Calculated properties

When a surface Si atom (bonded to 4 O, and to N of the adsorbate; 1.4 Å below the adsorbate-free surface's top heavy atom) beside intact adsorbed SiH2(NHtBu)2 on amorphous SiO2 after drying, with 1.4 free OH/nm² and exposed, strained Si centers (areal coverage of 0.69 per square nanometer) is calculated with r2SCAN+rVV10 (remark: one small patch, and a learned potential made the glass; the surface is metastable, as it has a lower form), the shortest Si–O bond length is 1.69 Å, the largest bond length d(Si–O) is 1.77 Å and the substrate–adsorbate bond distance d(Si–N) is 1.94 Å.